DFT results

Formula	Space group	Functional	Remark	Energy of mixing ΔE_mix (reference states: Zr3Ir2PdAl3 and Zr3Ni2PdAl3, both in space group P-62m) [meV/atom]
Zr3NiIrPdAl3	P-6	vdW-DF	doubtful: it includes the strain energy of another functional's geometry	-5.460